DFT results

Mg2Hg3Zn2Te7 (space group Cm)
functional: PBEsol
shear modulus (VRH average): 15.21 GPa
isotropic Young's modulus in the Voigt–Reuss–Hill (VRH) scheme: 40.70 GPa
VRH Poisson's ratio: 0.338